Simulation summary

| crystal | space group | method | remark | ΔHf [eV atom⁻¹] |
|---|---|---|---|---|
| Ag₄MnPt₄ | No. 8 | PET-OMat-S (machine-learned potential) | - | -0.06 |
| Au₂Ca₂PSb | No. 156 | HSE06 hybrid DFT | doubtful: it includes the strain energy of another functional's geometry | -0.85 |